{"compound": "a-In2O3", "system": "reaction In-O + H2 → In-H + H-O of one molecule with one In-O bond, a single bond of length 2.11 Å selected for low TS energy, target In bound to 5 O, departing O bound to 4 In at 105°, 109° and 121° from the bond", "method": "r2SCAN+rVV10", "remark": "a learned potential made the glass; reducing the cations instead may be far more favourable; the molecule falls apart with no barrier; the attacked bond doesn't fully break", "calculated HOMO–LUMO gap of the product cell at Γ [eV]": 1.42}
{"compound": "a-InGaZnO4", "system": "reaction In-O + HCl → In-Cl + H-O of one molecule with one In-O bond, a single representative In–O bond, 2.09 Å, whose attacked In has 5 O nearest neighbours and whose leaving O has 1 Ga, 1 Zn and 1 In at angles of 102° and 137° to it", "method": "PBE0-D3(BJ) on r2SCAN+rVV10 geometries", "remark": "a learned potential made the glass", "calculated zone-centre energy gap of the cell prior to the molecule's arrival [eV]": 3.42}
{"compound": "a-Sc2O3", "system": "reaction Sc-O + HF → Sc-F + H-O of one molecule with one Sc-O bond, for one 2.04 Å bond chosen as representative, with 5 O around the Sc under attack and 4 Sc around the leaving O, at 88°, 89° and 134° to the bond", "method": "r2SCAN+rVV10", "remark": "a learned potential made the glass", "calculated zone-centre energy gap of the cell prior to the molecule's arrival [eV]": 4.28}
{"compound": "a-Hf2Si2O5N2", "system": "reaction Hf-O + H2 → Hf-H + H-O of one molecule with one Hf-O bond, attack on the Hf of an HfO6 unit at one 2.21 Å bond chosen for a low saddle point, leaving O shared by 3 Hf at 99° and 137° to that bond", "method": "PBE0-D3(BJ) on r2SCAN+rVV10 geometries", "remark": "a learned potential made the glass; the attacked bond doesn't fully break; a higher saddle may lie on the way", "calculated Γ-point band gap of the cell at the transition state [eV]": 4.90}
{"compound": "a-HfAl2O5", "system": "reaction Al-O + HCl → Al-Cl + H-O of one molecule with one Al-O bond, one bond chosen as representative, 1.85 Å long, coordination 4 O at the attacked Al and 3 Al at the leaving O, angles to the bond at that O 119° and 121°", "method": "PBE0-D3(BJ) on r2SCAN+rVV10 geometries", "remark": "a learned potential made the glass", "calculated zone-centre energy gap of the cell prior to the molecule's arrival [eV]": 6.43}
{"compound": "a-Al3O3N", "system": "reaction Al-O + H2 → Al-H + H-O of one molecule with one Al-O bond, at one 1.78 Å bond picked for a low product, with the attacked Al bonded to 4 O and 1 N, and the leaving O to 3 Al at angles of 131° and 134° to the bond", "method": "r2SCAN+rVV10", "remark": "a learned potential made the glass; the attacked bond doesn't fully break", "calculated Γ-point band gap of the cell at the transition state [eV]": 4.03, "calculated HOMO–LUMO gap of the product cell at Γ [eV]": 3.92}
{"compound": "PSG with a 1:8 P:Si atomic ratio (modeled as Si32P4O74)", "system": "reaction P=O + H2 → P(H)-OH of one molecule with one P=O bond, at one 1.45 Å P=O bond of the attacked PO4 unit, selected for low transition-state energy, the doubly bonded O bound to 1 P", "method": "PBE0-D3(BJ) on r2SCAN+rVV10 geometries", "remark": "the glass is a bond-switching model; the highest of 2 saddles; a higher saddle may lie on the way", "calculated Γ-point band gap of the cell at the transition state [eV]": 7.23}
{"compound": "a-La2Si2O7", "system": "reaction La-O + CH3OH → La-OCH3 + H-O of one molecule with one La-O bond, one site picked for a low TS, d(La–O) = 2.36 Å, CN(attacked La) = 6 O, CN(leaving O) = 1 Si + 2 La, angles to the bond at O = 101°, 165°", "method": "PBE0-D3(BJ) on r2SCAN+rVV10 geometries", "remark": "a learned potential made the glass", "calculated zone-centre energy gap of the cell prior to the molecule's arrival [eV]": 6.68, "calculated Eg (supercell, Γ, pre-reaction complex) [eV]": 6.76, "calculated Γ-point band gap of the cell at the transition state [eV]": 6.80, "calculated HOMO–LUMO gap of the product cell at Γ [eV]": 6.80}
{"compound": "a-Zr2Al2O7", "system": "reaction Al-O + HCl → Al-Cl + H-O of one molecule with one Al-O bond, for one 1.85 Å Al–O bond chosen for a low-energy transition state, attacked Al bonded to 5 O, leaving O bonded to 1 Al and 3 Zr at 91°, 101° and 110° to that bond", "method": "r2SCAN+rVV10", "remark": "a learned potential made the glass", "calculated zone-centre energy gap of the cell prior to the molecule's arrival [eV]": 3.92}
{"compound": "amorphous La2O3", "system": "reaction La-O + NH3 → La-NH2 + H-O of one molecule with one La-O bond, at one 2.34 Å bond picked as typical, with the attacked La bonded to 7 O, and the leaving O to 4 La at angles of 96°, 102° and 102° to the bond", "method": "PBE0-D3(BJ) on r2SCAN+rVV10 geometries", "remark": "a learned potential made the glass", "calculated zone-centre energy gap of the cell prior to the molecule's arrival [eV]": 5.65, "calculated Eg (supercell, Γ, pre-reaction complex) [eV]": 5.68}
{"compound": "a-GeS2", "system": "reaction Ge-S + H2S → Ge-SH + H-S of one molecule with one Ge-S bond, one site chosen for a low-lying TS, d(Ge–S) = 2.15 Å, ∠Ge–S–Ge = 105°, 3 S on the attacked Ge, 2 Ge on the leaving S", "method": "PBE0-D3(BJ) on r2SCAN+rVV10 geometries", "remark": "a learned potential made the glass; the attacked bond doesn't fully break", "calculated Γ-point band gap of the cell at the transition state [eV]": 3.01, "calculated HOMO–LUMO gap of the product cell at Γ [eV]": 2.95}
{"compound": "a-Ta3N5", "system": "reaction Ta-N + H2S → Ta-SH + H-N of one molecule with one Ta-N bond, for one 2.09 Å bond chosen as representative, with 5 N around the Ta under attack and 4 Ta around the leaving N, at 97°, 99° and 148° to the bond", "method": "PBE0-D3(BJ) on r2SCAN+rVV10 geometries", "remark": "a learned potential made the glass; the attacked bond doesn't fully break", "calculated Γ-point band gap of the cell at the transition state [eV]": 2.94, "calculated HOMO–LUMO gap of the product cell at Γ [eV]": 2.88}